crystal, system, method, remark, result
amorphous HfO2 film surface with an areal OH density of 6.7/nm², "HfCl4 adsorbed on a full inhibitor layer of HCOOH (bound by HCOOH + OH* → CHO2* + H2O; 6.7 per nm²), 1.19 nm² cell", r2SCAN+rVV10, one patch of a glass that a learned potential made, minimum interatomic distance between Hf of the adsorbed molecule and O of the inhibitor layer 2.19 Å; precursor Hf height above the top non-hydrogen atom of the undisturbed layer 2.2 Å
clean TiN(100), "reaction Ru(tmm)(CO)3 → Ru(tmm)(CO)2* + CO* (Ru(tmm)(CO)3 = tricarbonyl(trimethylenemethane)ruthenium) at a full inhibitor layer of butylsilane (bound by SiH3(nBu) → SiC4H11* + ½ H2; 5.6 per nm²), 1.78 nm² cell, gas at 10 Pa", transition-state theory on optB88-vdW//r2SCAN+rVV10, "not checked against measurements; from a constrained structure, not a true saddle; with estimated vibrations", log10 of the probability of reaction per gas-surface collision at 250 °C -59.2
methylated a-SiO2 (SiOCH model) with 2.8 Si-CH3 and 1.4 OH per nm², "reaction O-[C3H9Si]* + Si(NCO)4 → O-Si(NCO)3* + [C3H9Si]NCO at a full inhibitor layer of (dimethylamino)trimethylsilane (bound by SiMe3(NMe2) + H* → SiC3H9* + C2H7N; 0.7 per nm²), 1.45 nm² cell, gas at 10 Pa", transition-state theory on HSE06-D3(BJ)//r2SCAN+rVV10, not checked against measurements; one patch of a glass that a learned potential made; the slab may have a lower form; with estimated vibrations, "lg(r_net / s⁻¹) per site, competing pathways excluded, T = 150 °C -23.2; lg(r_net / s⁻¹) per site, competing pathways excluded, T = 250 °C -19.3; lg(r_net / s⁻¹) per site, competing pathways excluded, T = 350 °C -16.7"